* hydroxylated α-cristobalite SiO₂(101) (single silanols, 4.9 OH/nm²), band of the Si-O stretch of OH bonded to Si (mixed with the bend of OH bonded to Si; motion of the slab's own bonds; the lower in wavenumber of 2 such; 2 modes per cell) at the reacting site before the step O-MoCl4* + H2O → O-MoCl3(OH)* + HCl (earlier: MoCl5 binds at O-H and loses Cl as HCl), computational cell 1.6 nm² in area: DFT-PBEsol (remark: such values missed their lab check in r2SCAN+rVV10) intensity-weighted average harmonic wavenumber 893 1/cm
* ZnInGaO₄ [R3m, no. 160], Sn replacing Zn, ordered cell, q = +2, no phonon-electron scattering, isotropic average: r2SCAN + T-matrix and Boltzmann transport (remark: this method missed its lab check on dopants that give free carriers; the defect's scattering is probably a little low; the real, disordered material conducts heat much less well) threshold defect concentration (10% decrease in lattice thermal conductivity κ_lat, 300 K) 7.3e+19 cm^-3
* O(2×2)/Ru(0001) surface with hcp-site O at 1/4 ML coverage, surface Ru atom (bonded to 9 Ru, and to Cl of the adsorbate; 1.2 Å below the adsorbate-free surface's top heavy atom; one of 2 alike) beside intact adsorbed MoCl5, surface coverage 0.99 nm⁻²: PBEsol ΔSCF on r2SCAN+rVV10 geometries (remark: its lab check passed, but had no case like this; at best metastable, as a reacted form is lower) BE(Ru 3d5/2) relative to the Fermi edge with single-line experimental calibration 279.72 eV, Ru 3d5/2 BE shift from the substrate signal -0.27 eV
* Si₀.₅Ge₀.₅(100)-(2×1) with one H per dimer atom, etch step (*Si)2GeF2 + HF(g) + H2O(g) → (*Si)GeF3 + *SiH + H2O(g) (HF breaking the Ge-Si back bond, with H2O as the proton's relay; once the site has reacted with 1 HF), one Ge at the site coordinated before the step to F at 1.74 and 1.76 Å and Si at 2.39 and 2.39 Å, 1.22 nm² simulation cell: r2SCAN+rVV10 (remark: not checked against measurements; a better way to the gas may need less; one random arrangement of the alloy) energy change on desorption of the gaseous product 0.42 eV